Computed values

Task: estimate the LDA result for GaN:Ca,Si (8.33 and 8.33 cat%, respectively), layered hexagonal structure with the layers fixed flat (relaxed lattice parameters and positions (zero stress), one Ga$_{40}$Ca$_{4}$Si$_{4}$N$_{48}$ SQS, no configurational averaging) (remark: not checked against measurements).
Answer: lattice constant a 3.338 Å and lattice constant c 4.532 Å